r2SCAN meta-GGA gives interstitial O₂ in a-InGaZnO with In:Ga:Zn = 1:3:2 (void-adjacent site where it sits as triplet O₂ in charge state 0, neither O bonded to a metal) (remark: a learned potential made the glass; not checked against measurements, and a related check on crystals missed; one site in one model) an effective correlation energy U_eff of 0.01 eV.

r2SCAN meta-GGA gives the O-site N dopant in amorphous InGaZnO (In/Ga/Zn = 1/1/4) (on a fourfold-coordinated O site with Ga (1.84, 1.88 Å) and Zn (2.02, 2.25 Å) neighbors in the defect-free host) (remark: a learned potential made the glass; not checked against measurements, and a related check on crystals missed; a single hole may be bound too weakly; one site in one model; includes a lasting rearrangement of the glass) an effective correlation energy U_eff of -0.20 eV.